First-principles data

| Formula | Case | Functional | Remark | Result |
|---|---|---|---|---|
| m-Hf0.5Zr0.5O2 (space group P21/c) with substitutional Y at 6.25% and Sc at 6.25% of cation sites plus charge-compensating vacancies at 3.12% of O sites | zero external stress, random alloy modelled by one Hf14Zr14Y2Sc2O62 SQS | DFT-LDA | - | mean static dielectric constant at fixed strain 17.7; smallest principal static relative permittivity, strain-clamped 15.1; middle principal static relative permittivity at fixed strain 18.2; largest principal static dielectric constant at fixed strain 19.9 |
| Sc,Ta-codoped polar orthorhombic HfO2 (Pca2₁) with 12.5% Sc and 12.5% Ta on the cation sites | zero external stress, random alloy modelled by one Hf24Sc4Ta4O64 SQS | r2SCAN+rVV10 | - | mean static dielectric constant at fixed strain 22.1; ε_a at fixed strain (static, long axis) 19.8; ε_22^S (static) 24.0; ε_33^S (static, polar axis c) 22.5 |
| perovskite GdScO3 | (001) film at 0% biaxial strain, space group P21/m, pseudocubic axes a ≤ b, single domain at 0 K and fixed strain | DFT-LDA | not checked against measurements; functionals give different space groups | mean static relative permittivity 23.9; static k value in the film thickness direction 23.1; static relative permittivity along the a axis 22.8; static dielectric constant along b 26.1; zero-frequency relative permittivity for E ∥ c 23.0 |
| ZrO2 in the tetragonal P42/nmc structure with Gd replacing 3.12% of the cations and F replacing 1.56% of the anions | zero external stress, random alloy modelled by one Zr31GdO63F SQS | GGA-PBEsol | the same calculation in r2SCAN+rVV10 missed its lab check | mean static dielectric constant at fixed strain 52.7; smallest principal static relative permittivity, strain-clamped 19.9; middle principal static relative permittivity at fixed strain 66.3; largest principal static dielectric constant at fixed strain 72.0 |